DFT results

The Cl-Si pair (ClO–SiAl) in α-alumina (charge -1, spin 1/2, about C1 symmetry, nucleus: O with 4 Al at 1.87 to 1.98 Å, 2.72 Å from the atom with the most spin) was studied in r²SCAN on HSE06 geometries (remark: in a test radical the isotropic part was over 25% off the all-electron value), where its ¹⁷O isotropic hyperfine coupling constant equals -23.2 MHz and its electron–nuclear dipolar coupling constant T for ¹⁷O (A∥ = A_iso + 2T) equals -2.85 MHz. Within DD-PBE0 on HSE06 geometries, the Sc-vacancy pair (ScZr–VO) in m-zirconia (charge +2, spin 1/2, on the O site with 3 Zr at a mean 2.09 Å, about C1 symmetry, nucleus: O with 2 Zr at 2.05 to 2.18 Å and 1 Sc at 2.11 Å, 2.51 Å from the atom with the most spin) is found to have a ¹⁷O isotropic hyperfine coupling constant of -23.2 MHz, an electron–nuclear dipolar coupling constant T for ¹⁷O (A∥ = A_iso + 2T) of -21.4 MHz, a ¹⁷O quadrupolar coupling constant CQ of 1.86 MHz and a site spin magnetisation (Voronoi-cell integration) of 0.128 electrons. Within DD-PBE0 on HSE06 geometries, a technetium-on-hafnium substitution in m-hafnia (charge 0, spin 3/2, about C1 symmetry, nucleus: O with 3 Hf at 2.07 to 2.13 Å, 2.71 Å from the atom with the most spin) is found to have a ¹⁷O isotropic hyperfine coupling constant of -7.10 MHz, an electron–nuclear dipolar coupling constant T for ¹⁷O (A∥ = A_iso + 2T) of -2.13 MHz, a ¹⁷O quadrupolar coupling constant CQ of 1.68 MHz and a site spin magnetisation (Voronoi-cell integration) of 0.041 electrons. Within PBEsol on HSE06 geometries, the C-Mg pair (CO–MgHf) in ordered Hf0.5Zr0.5O2 in Pc (polar orthorhombic phase, Hf and Zr in alternate (001) planes, charge +1, spin 1/2, on the O site with 2 Hf and 1 Zr at a mean 2.11 Å, about C1 symmetry, nucleus: O with 1 C at 1.38 Å, 1 Mg at 2.12 Å, 1 Zr at 2.31 Å and 1 Hf at 2.67 Å, 1.38 Å from the atom with the most spin) (remark: this charge is never the stable one) is found to have a ¹⁷O isotropic hyperfine coupling constant of -8.35 MHz, an electron–nuclear dipolar coupling constant T for ¹⁷O (A∥ = A_iso + 2T) of -18.3 MHz, a ¹⁷O quadrupolar coupling constant CQ of -6.83 MHz and a site spin magnetisation (Voronoi-cell integration) of 0.110 electrons. A Cd-on-Ga substitution (CdGa) in monoclinic gallium oxide (charge +1, spin 1, on the Ga site with 6 O at a mean 2.00 Å, about Cs symmetry, nucleus: O with 3 Ga at 1.89 to 2.13 Å and 1 Cd at 2.13 Å, 2.99 Å from the atom with the most spin) was studied in PBEsol on HSE06 geometries, where its ¹⁷O isotropic hyperfine coupling constant equals -9.64 MHz, its electron–nuclear dipolar coupling constant T for ¹⁷O (A∥ = A_iso + 2T) equals -18.1 MHz and its site spin magnetisation (Voronoi-cell integration) equals 0.227 electrons.